We ran HSE06 on r²SCAN geometries on a Zn atom (bonded to 5 O; 3.78 Å from the defect) at an O vacancy (charge +2; the missing O was bonded to 2 In and 1 Ga; nearest metals Ga at 2.2 Å, In at 2.5 Å, In at 2.6 Å, Ga at 3.1 Å and In at 3.4 Å) in amorphous multicomponent oxide with In, Ga and Zn cations in a mole ratio of 1:4:1 (remark: such values missed their lab check; a learned potential made the glass) and found that its ⁶⁷Zn C_Q is 14.5 MHz. We ran LAK on r²SCAN geometries on a Zn atom (bonded to 4 O; 1.97 Å from the defect) at an O vacancy (charge 0; the missing O was bonded to 1 In, 1 Ga and 1 Zn; nearest metals In at 1.9 Å, Zn at 2.0 Å, Ga at 2.0 Å, Zn at 3.2 Å and Zn at 3.3 Å) in amorphous multicomponent oxide with In, Ga and Zn cations in a mole ratio of 1:1:4 (remark: such values missed their lab check; a learned potential made the glass; it may ionize in a larger cell) and found that its ⁶⁷Zn C_Q is 17.3 MHz. We ran LAK on r²SCAN geometries on a Zn atom (bonded to 3 O and 1 H; to 4 O without the defect; 1.57 Å from the defect) at an O vacancy holding one H (charge -1; as H on metal; the missing O was bonded to 2 Ga and 1 Zn; nearest metals Zn at 1.6 Å, Ga at 1.8 Å, Ga at 1.9 Å, Zn at 3.2 Å and In at 3.3 Å) in amorphous-phase InGaZnO4 (remark: such values missed their lab check; a learned potential made the glass; it may ionize in a larger cell; metals trap two of the electrons, and in HSE06 such forms are almost never as stable as charge +1) and found that its ⁶⁷Zn C_Q is 18.9 MHz. We ran HSE06 on r²SCAN geometries on a Zn atom (bonded to 4 O; 3.97 Å from the defect) at interstitial H (charge -1; as H on metal; nearest metals Ga at 1.6 Å, Zn at 2.1 Å, In at 2.7 Å, Zn at 3.2 Å and Ga at 3.3 Å) in amorphous multicomponent oxide with In, Ga and Zn cations in a mole ratio of 1:3:6 (remark: such values missed their lab check; a learned potential made the glass; usually not the lowest form at this charge; includes a lasting rearrangement of the glass) and found that its ⁶⁷Zn C_Q is -15.7 MHz. When a Zn atom (bonded to 5 O at 1.95 to 2.23 Å) in amorphous Ga-Zn oxide (Ga:Zn = 1:1) (defect-free, quenched sample 1) is calculated with HSE06 on r²SCAN geometries (remark: such values missed their lab check; a learned potential made the glass), the ⁶⁷Zn C_Q is 13.7 MHz. We ran DFT-r2SCAN on a Zn atom (bonded to 4 O; 2.77 Å from the defect) at interstitial H (charge -1; as H on metal; nearest metals Zn at 1.7 Å, Zn at 1.7 Å, Zn at 2.8 Å, Ga at 2.8 Å and Zn at 3.1 Å) in a-Ga-Zn-O (cation ratio Ga:Zn = 1:2) (remark: such values missed their lab check; a learned potential made the glass; usually not the lowest form at this charge) and found that its ⁶⁷Zn C_Q is 26.2 MHz and its electric-field-gradient (EFG) asymmetry η is 0.86. We ran DFT-r2SCAN on a Zn atom (bonded to 5 O; to 4 O without the defect; 3.38 Å from the defect) at interstitial H (charge +1; as a hydroxyl; nearest metals Ga at 2.3 Å, Ga at 2.4 Å, Ga at 2.5 Å, Ga at 2.5 Å and Ga at 3.1 Å) in a-Ga-Zn-O (cation ratio Ga:Zn = 5:1) (remark: such values missed their lab check; a learned potential made the glass; the sign means little, as η is near 1) and found that its ⁶⁷Zn C_Q is -18.6 MHz and its electric-field-gradient (EFG) asymmetry η is 0.92. When a Zn atom (bonded to 5 O; 3.59 Å from the defect) at an O vacancy holding one H (charge +1; as H on metal; the missing O was bonded to 1 In, 2 Ga and 1 Zn; nearest metals Ga at 1.8 Å, Ga at 2.1 Å, In at 2.2 Å, Zn at 2.4 Å and Zn at 3.6 Å) in amorphous multicomponent oxide with In, Ga and Zn cations in a mole ratio of 1:2:1 is calculated with HSE06 on r²SCAN geometries (remark: such values missed their lab check; a learned potential made the glass), the ⁶⁷Zn C_Q is -31.8 MHz. We ran HSE06 on r²SCAN geometries on a Zn atom (bonded to 4 O; 2.92 Å from the defect) at an O vacancy (charge +2; the missing O was bonded to 4 In; nearest metals In at 2.2 Å, In at 2.5 Å, In at 2.6 Å, In at 2.6 Å and Zn at 2.9 Å) in a-In-Zn-O (cation ratio In:Zn = 1:3) (remark: such values missed their lab check; a learned potential made the glass; the sign means little, as η is near 1) and found that its ⁶⁷Zn C_Q is -15.5 MHz. We ran HSE06 on r²SCAN geometries on a Zn atom (bonded to 4 O; 3.04 Å from the defect) at an O vacancy (charge +2; the missing O was bonded to 3 In and 1 Ga; nearest metals In at 2.2 Å, Ga at 2.2 Å, In at 2.4 Å, In at 2.7 Å and Zn at 3.0 Å) in amorphous multicomponent oxide with In, Ga and Zn cations in a mole ratio of 4:1:1 (remark: such values missed their lab check; a learned potential made the glass; includes a lasting rearrangement of the glass) and found that its ⁶⁷Zn C_Q is 26.8 MHz. We ran HSE06 on r²SCAN geometries on a Zn atom (bonded to 4 O; 3.09 Å from the defect) at an O vacancy holding one H (charge +1; as H on metal; the missing O was bonded to 3 In; nearest metals In at 2.0 Å, In at 2.3 Å, In at 2.5 Å, Zn at 3.6 Å and In at 3.7 Å) in amorphous multicomponent oxide with In, Ga and Zn cations in a mole ratio of 3:1:2 (remark: such values missed their lab check; a learned potential made the glass; the sign means little, as η is near 1) and found that its ⁶⁷Zn C_Q is -23.0 MHz. When a Zn atom (bonded to 4 O; 3.30 Å from the defect) at an O vacancy holding one H (charge -1; as H on metal; the missing O was bonded to 3 In; nearest metals In at 1.4 Å, In at 2.1 Å, In at 2.3 Å, Zn at 2.9 Å and Zn at 3.3 Å) in amorphous multicomponent oxide with In, Ga and Zn cations in a mole ratio of 4:2:3 is calculated with LAK on r²SCAN geometries (remark: such values missed their lab check; a learned potential made the glass; it may ionize in a larger cell; metals trap two of the electrons, and in HSE06 such forms are almost never as stable as charge +1), the ⁶⁷Zn C_Q is 26.3 MHz. We ran DFT-r2SCAN on a Zn atom (bonded to 4 O at 1.94 to 2.09 Å) (the lower in coupling of 2 such) in a-In-Zn-O (cation ratio In:Zn = 1:1) (quenched structure 1, no defects) (remark: such values missed their lab check; a learned potential made the glass) and found that its ⁶⁷Zn C_Q is 16.0 MHz and its electric-field-gradient (EFG) asymmetry η is 0.65. When a Zn atom (bonded to 4 O; 3.24 Å from the defect) at interstitial H (charge -1; as H on metal; nearest metals Ga at 1.7 Å, Zn at 2.0 Å, Zn at 2.4 Å, Zn at 2.8 Å and Zn at 3.2 Å) in amorphous multicomponent oxide with In, Ga and Zn cations in a mole ratio of 2:1:3 is calculated with DFT-r2SCAN (remark: such values missed their lab check; a learned potential made the glass; usually not the lowest form at this charge), the ⁶⁷Zn C_Q is 22.2 MHz and the electric-field-gradient (EFG) asymmetry η is 0.73. When a Zn atom (bonded to 4 O; 3.79 Å from the defect) at interstitial H (charge -1; as a hydroxyl; nearest metals In at 2.6 Å, In at 2.7 Å, In at 2.7 Å, Zn at 2.8 Å and Ga at 2.9 Å) in amorphous multicomponent oxide with In, Ga and Zn cations in a mole ratio of 5:1:6 is calculated with LAK on r²SCAN geometries (remark: such values missed their lab check; a learned potential made the glass; metals trap two of the electrons, and in HSE06 such forms are almost never as stable as charge +1; includes a lasting rearrangement of the glass; the sign means little, as η is near 1), the ⁶⁷Zn C_Q is -14.9 MHz. We ran HSE06 on r²SCAN geometries on a Zn atom (bonded to 4 O at 1.97 to 2.11 Å) in amorphous multicomponent oxide with In, Ga and Zn cations in a mole ratio of 3:1:1 (quenched structure 3, no defects) (remark: such values missed their lab check; a learned potential made the glass) and found that its ⁶⁷Zn C_Q is 35.5 MHz. We ran LAK on r²SCAN geometries on a Zn atom (bonded to 4 O; 2.69 Å from the defect) (the higher in coupling of 2 such) at interstitial H (charge -1; as H on metal; nearest metals Zn at 1.6 Å, Zn at 1.7 Å, Zn at 2.7 Å, Zn at 2.7 Å and Zn at 2.8 Å) in a-In-Zn-O (cation ratio In:Zn = 1:5) (remark: such values missed their lab check; a learned potential made the glass; usually not the lowest form at this charge) and found that its ⁶⁷Zn C_Q is -14.7 MHz. When a Zn atom (bonded to 4 O; 3.77 Å from the defect) at interstitial H (charge -1; as H on metal; nearest metals Zn at 1.7 Å, In at 1.9 Å, Zn at 3.2 Å, Ga at 3.3 Å and Ga at 3.3 Å) in amorphous multicomponent oxide with In, Ga and Zn cations in a mole ratio of 1:1:2 is calculated with HSE06 on r²SCAN geometries (remark: such values missed their lab check; a learned potential made the glass; usually not the lowest form at this charge), the ⁶⁷Zn C_Q is -24.6 MHz. When a Zn atom (bonded to 3 O; to 4 O without the defect; 2.56 Å from the defect) at an O vacancy holding one H (charge +1; as H on metal; the missing O was bonded to 2 In and 2 Zn; nearest metals In at 2.1 Å, Zn at 2.2 Å, Zn at 2.6 Å, In at 2.6 Å and Zn at 3.3 Å) in a-In-Zn-O (cation ratio In:Zn = 2:1) is calculated with DFT-r2SCAN (remark: such values missed their lab check; a learned potential made the glass), the ⁶⁷Zn C_Q is 53.7 MHz and the electric-field-gradient (EFG) asymmetry η is 0.30. We ran HSE06 on r²SCAN geometries on a Zn atom (neighbours O at 1.95, 2.00 and 2.06 Å; H at 1.60 Å; nearest metal Zn at 2.71 Å; 1.6 Å from the defect) at an O vacancy holding one H (charge -1; as H on metal; the missing O was bonded to 1 In and 3 Zn; nearest metals In at 1.9 Å, Zn at 1.9 Å, Zn at 2.3 Å, Zn at 2.4 Å and Zn at 3.6 Å) in amorphous In-Zn oxide (In:Zn = 1:2) (remark: such values missed their lab check; a learned potential made the glass; it may ionize in a larger cell; metals trap two of the electrons, and in HSE06 such forms are almost never as stable as charge +1) and found that its ⁶⁷Zn C_Q is 22.8 MHz and its electric-field-gradient (EFG) asymmetry η is 0.65. When a Zn atom (bonded to 4 O; to 5 O without the defect; 3.58 Å from the defect) at interstitial H (charge +1; as a hydroxyl; nearest metals Zn at 2.4 Å, In at 2.7 Å, Ga at 2.8 Å, In at 2.8 Å and Zn at 3.0 Å) in amorphous multicomponent oxide with In, Ga and Zn cations in a mole ratio of 5:1:3 is calculated with LAK on r²SCAN geometries (remark: such values missed their lab check; a learned potential made the glass), the ⁶⁷Zn C_Q is 15.6 MHz. When a Zn atom (bonded to 4 O at 1.94 to 2.00 Å) in amorphous In-Ga-Zn oxide (In:Ga:Zn = 2:1:1) (defect-free, quenched sample 1) is calculated with r²SCAN with semicore states (remark: such values missed their lab check; a learned potential made the glass), the ⁶⁷Zn C_Q is 17.8 MHz. When a Zn atom (bonded to 4 O; 3.72 Å from the defect) (the higher in coupling of 2 such) at an O vacancy holding two H (charge +2; as one H on metal and a hydroxyl; the missing O was bonded to 2 Ga and 1 Zn; nearest metals Ga at 1.4 Å, Zn at 1.9 Å, Ga at 2.3 Å, Zn at 3.6 Å and Zn at 3.6 Å) in a-Ga-Zn-O (cation ratio Ga:Zn = 1:5) is calculated with LAK on r²SCAN geometries (remark: such values missed their lab check; a learned potential made the glass; includes a lasting rearrangement of the glass; the sign means little, as η is near 1), the ⁶⁷Zn C_Q is -16.0 MHz. When a Zn atom (bonded to 4 O at 1.93 to 2.10 Å) in amorphous multicomponent oxide with In, Ga and Zn cations in a mole ratio of 2:1:2 (quenched structure 2, no defects) is calculated with r²SCAN with semicore states (remark: such values missed their lab check; a learned potential made the glass), the ⁶⁷Zn C_Q is -17.7 MHz.